Computed values

Q: What does DFT (r2SCAN) give for trigonal Np2O2Se (P-3m1)?
A: The convex hull distance ΔE_hull is 0.0 meV per atom, the cohesive energy Ec is 6.46 eV atom⁻¹, the ρ is 10.1 g/cm³ and the formation energy with SOC is -2.998 eV atom⁻¹.